{"compound": "amorphous Si3N4 with surface densities of 4.3 NH2 and 4.3 NH per nm²", "system": "HfCl4 adsorbed, 1.16 nm² cell", "method": "r2SCAN+rVV10", "remark": "one patch of a glass that a learned potential made; the slab has a lower form", "d(Hf_ads–N_surf), shortest [angstrom]": 2.32, "d(Cl_ads–H_surf), shortest [angstrom]": 2.37, "maximum fractional increase in the molecule's Hf-Cl bond length upon adsorption [%]": 7, "net QTAIM (Bader) charge of the adsorbed species [e]": -0.20}
{"compound": "AlN(0001) fully covered by NH2 and NH3 in a 3:1 ratio, one per top Al site", "system": "HfI4 adsorbed, 1.00 nm² cell", "method": "r2SCAN+rVV10", "remark": "the polar slab has an unscreened field", "d(Hf_ads–N_surf), shortest [angstrom]": 2.24, "maximum fractional increase in the molecule's Hf-I bond length upon adsorption [%]": 13, "net QTAIM (Bader) charge of the adsorbed species [e]": -0.09}
{"compound": "clean TiN(100)", "system": "HfCl4 adsorbed, 1.16 nm² cell", "method": "r2SCAN+rVV10", "d(Hf_ads–N_surf), shortest [angstrom]": 2.02, "d(Cl_ads–Ti_surf), shortest [angstrom]": 2.61, "maximum fractional increase in the molecule's Hf-Cl bond length upon adsorption [%]": 7, "net QTAIM (Bader) charge of the adsorbed species [e]": -0.60}